First-principles data

Calculations on sodium substituting for magnesium (Na_Mg) in Mg6TiO8 (Fm-3m, no. 225) (1/24 substitution) with DFT (r2SCAN) yield a total spin magnetic moment of the cell of 0.999 Bohr magnetons and a max. atomic spin moment m_s of 0.079 Bohr magnetons.